{"formula": "Ge3Ti4W(101) slab", "sg": "I4/mcm", "case": "4.5 Å thin film", "xc": "hybrid DFT (HSE06)", "remark": "doubtful: it includes the strain energy of another functional's geometry", "γ_surf [J m-2]": 2.00}
{"formula": "In2La4O(100) slab", "sg": "I4/mmm", "case": "9.8 Å thin film", "xc": "hybrid DFT (HSE06)", "mean density of states in a window of roughly ±0.2 eV centred on E_F [states/eV per atom]": 0.598}